{"compound": "MoN2Zr", "space_group": "P63/mmc", "method": "r2SCAN+rVV10", "volume per atom [Å³ per atom]": 10.8}